Compound & Space group & Method & Result \\
\hline
TlAg2PtCl8 & P-1 & r²SCAN+rVV10 & volume 24.4 Å³ per atom \\
YAuZn & P-62m & r²SCAN & reflectance (450 nm) 58 %; reflectance (550 nm) 59 %; reflectance (633 nm) 50 %; reflectance (650 nm) 50 % \\